Computed values

Within PBEsol, the Fe–vacancy pair moving on the Al sublattice in wurtzite aluminum nitride in P6_3mc (path: the lowest for long-range travel within one plane, charge -3) (remark: a rival form or path lies close; the supercell may bias an open shell's anisotropy; not checked against measurements) is found to have a lowest eigenvalue of the saddle-point elastic dipole tensor relative to the orientation-averaged ground state (positive for lattice expansion) of -14.4 eV, a ΔP_2 (ΔP_1 ≤ ΔP_2 ≤ ΔP_3), principal values of the saddle-point elastic dipole minus the orientation-averaged ground-state dipole, positive = expansive of -2.2 eV and a largest eigenvalue of ΔP_ij = P_ij(saddle) − ⟨P_ij(ground state)⟩ averaged over orientations (positive for lattice expansion) of 3.3 eV.
Within r2SCAN, dissolved Al in W2C in P-31m (rich limits set by the pure elements or spontaneous vacancies, ignoring other compounds) (remark: this method missed its lab check) is found to have a W-rich equilibrium activation enthalpy of diffusion via V_W, with its most stable site as the zero of energy of 4.08 eV and a Q (V_W mechanism, equilibrium, C-rich, from the most stable site) of 4.04 eV.
Within r²SCAN+rVV10, pentakis(dimethylamido)tantalum adsorbed on a full inhibitor layer of bis(dimethylamino)dimethylsilane (bound by SiMe2(NMe2)2 + H* → SiC4H12N* + C2H7N; 2.1 per nm²), less one molecule per cell, on a-SiO2 slab with 4.1 surface OH per nm² (1.45 nm² cell) (remark: not checked against measurements; one patch of a glass that a learned potential made; the reference layer relaxed to a lower form; the slab has a lower form) is found to have an energy of molecular adsorption, with negative values meaning bound of -0.85 eV.
The reaction Si-N + H2 → Si-H + H-N of one molecule with one Si-N bond in hydrogenated amorphous silicon nitride (SiN:H) with 20% H (modelled as Si44N62H26) (at one 1.71 Å bond picked as typical, with the attacked Si bonded to 4 N, and the leaving N to 3 Si at angles of 111° and 131° to the bond) was studied in PBE0-D3(BJ) on r²SCAN+rVV10 geometries (remark: not checked against measurements; the glass is a bond-switching model), where its initial-state energy (molecule next to the bond) referenced to the free gas and the bare glass equals 0.30 eV.
Interstitial Al in C in Fd-3m (with the pure elements as reservoirs) was studied in HSE06 (remark: a lower state may be missing; not checked against measurements), where its formation energy at the VBM for charge state +3 equals 13.51 eV, its formation energy at the VBM for charge state +2 equals 14.15 eV, its formation energy at the VBM for charge state +1 equals 15.73 eV and its formation energy at the VBM for charge state 0 equals 17.70 eV.
Within RPBE at r²SCAN's lattice, C substituting for Al complexed with F substituting for O (C_Al–F_O) in sapphire (aluminium oxide) (charge +2, C1 symmetry, local vibrational mode: the highest of 3) (remark: its lab check passed, but had no case like this) is found to have a harmonic wavenumber of 1386 cm-1.
Mo on free-standing 1L h-BN with a V_B under +6% biaxial strain (tensile) (where it lands) was studied in r²SCAN+rVV10, where its Bader charge of Mo equals 1.48 e, its Hirshfeld-partitioned spin magnetization on Mo equals 2.55 μ_B, its total magnetization equals 3 μ_B and its shortest Mo–N interatomic distance equals 1.96 angstrom.
An O atom (bonded to 2 Ga and 1 Zn; 2.93 Å from the defect) at interstitial H (charge -1; as H on metal; nearest metals Ga at 1.6 Å, Ga at 2.5 Å, Ga at 2.8 Å, Ga at 3.0 Å and Ga at 3.3 Å) in non-crystalline Ga-Zn oxide of metal composition Ga:Zn = 5:1 was studied in LAK on r²SCAN geometries (remark: such values missed their lab check; a learned potential made the glass; usually not the lowest form at this charge), where its ¹⁷O quadrupole coupling constant (C_Q) equals 3.83 MHz.
one Nb atom on a free-standing pristine PtSe2 monolayer with the octahedral 1T structure was studied in r²SCAN+rVV10 (remark: this method missed its lab check; may not be converged), where its relative energy of the permeation transition state (reference: isolated atom) equals -4.80 eV and its saddle-point energy for Nb permeation through the sheet, relative to bulk Nb equals 1.97 eV.
the aqueous equilibrium [Cu(H2O)4]⁺ + C3H10N2 ⇌ [Cu(C3H10N2)(H2O)]⁺ + 3 H2O (ligand, in any protonation state: 1,3-diaminopropane) was studied in PBE0-D3(BJ)/SMD//B3LYP-D4 with 12 explicit outer waters (remark: the same calculation in ωB97M-V/SMD missed its lab check; the method's mean absolute error on like measurements is 2.2 log units), where its decadic logarithm of the complexation constant at 25 °C equals 8.7.
Within PBE0-D3(BJ), gaseous GaMe2Ph is found to have a dipole moment of 0.04 D, an ε_HOMO of -7.24 eV, a theoretical HOMO/LUMO gap, ΔE_H-L of 6.11 eV, a ZPE of 424.6 kJ/mol, a S° at T = 298 K of 433 J/(mol K) and a calculated harmonic wavenumber of the strongest IR absorption band of 767 cm-1.
Within scalar-relativistic Hartree-Fock, an isolated pair of neutral Cs and Ir atoms (lowest electronic state found, relative to the separate atoms) (remark: not checked against measurements) is found to have an interaction energy at a separation of 0.4 Å of 8902.1 eV, an interaction energy at a separation of 0.45 Å of 6204.4 eV, an interaction energy at a separation of 0.5 Å of 4483.3 eV, an interaction energy at a separation of 0.6 Å of 2504.8 eV, an interaction energy at a separation of 0.7 Å of 1453.4 eV and an interaction energy at a separation of 0.8 Å of 872.6 eV.
HfCl4 on GaN(0001) with 0.75 Cl per top Ga atom (coverage 0.95 per nm², intact) was studied in HSE06-D3//r²SCAN+rVV10 (remark: not checked against measurements; the slab has an unscreened polarization field; a bond of the surface opens), where its E_ads (negative for stable adsorption) equals -0.73 eV.
Within r2SCAN, Al substituting for Ru at the Σ3 (112)[1-10] symmetric tilt grain boundary in CsCl-type RuAl (substituting on the most compressed Ru site, one antisite atom per 0.87 nm²) (remark: not checked against measurements; the host has moments that may be an artifact) is found to have a solute segregation energy, referenced to a substitutional site in bulk RuAl (negative values favour segregation) of 0.30 eV.
an antiparallel bilayer of PtSe2 midway between AbC AcB and AbC BaC stacking (at -2% biaxial strain, sites lettered from the bottom, anions in capitals) was studied in LDA (remark: not checked against measurements), where its E_tot − E_tot(AbC AcB stacking) equals 33.43 meV per unit cell and its interlayer spacing d (between the facing atomic planes) equals 2.886 angstrom.
The reaction Al(CH3)3(g) + H* → Al(CH3)2* + CH4(g) (exchange with a surface group; the two bonds swap partners) at a surface Si atom on H-covered 4H-SiC(0001) (0.98 nm² cell) was studied in transition-state theory on ωB97M-V//r²SCAN+rVV10 (remark: not checked against measurements), where its log10 of the number of barrier crossings per second per free site from the gas at 1 Torr, 1100 °C equals -5.7, its log10 of the number of barrier crossings per second per free site from the gas at 1 Torr, 1350 °C equals -4.7, its log10 of the number of barrier crossings per second per free site from the gas at 1 Torr, 1600 °C equals -4.0, its log10[k(1100 °C)/s⁻¹], starting from the adsorbed state equals 4.0 and its log10[k(1350 °C)/s⁻¹], starting from the adsorbed state equals 5.1.